Calculated properties

Formula; Case; Theory; Result
SiBrCl₂ adsorbed on the Si-terminated C54 TiSi₂(111) surface; -; rev-vdW-DF2; "d_min(Si–Ti), adsorbate Si to surface Ti 2.58 Å; shortest Si_ads–Si_surf distance 2.87 Å; Cl–Si bond length in the adsorbate 2.11 Å; Si–Br bond length in the adsorbate 2.36 Å"
SiH₄ on unpassivated, bare Ti(0001); coverage 0.84 per nm², reacted: split into SiH (on Ti) and 3 × H (on Ti), 3 Si-H bonds opened; vdW-DF2; d_min(Si_ads-Ti_surf) 2.56 Å